Calculated properties

Task: estimate the r2SCAN result for NiB$_{48}$As$_{8}$ (No. 8).
Answer: magnetization M 0.00 μB/atom